We ran rev-vdW-DF2 on SiCl2 on Si-terminated hexagonal MoSi2(10-11) (remark: some starts fell apart, so it may be short-lived) and found that its shortest bond from adsorbate Si to surface Si is 2.43 Å, its shortest bond from adsorbate Si to surface Mo is 2.49 Å and its longest Cl-Si bond length within the adsorbate is 2.10 Å.
When SiH3Cl adsorbed on the silicon-terminated (021) face of the C49 polymorph of TiSi2 (a axis shortest, b axis longest) is calculated with rev-vdW-DF2, the shortest bond from adsorbate Si to surface Si is 2.90 Å, the shortest bond from adsorbate Si to surface Ti is 3.04 Å, the shortest bond from adsorbate H to surface Ti is 1.88 Å, the longest Si-H bond length within the adsorbate is 1.55 Å and the Si-Cl bond length within the adsorbate is 2.11 Å.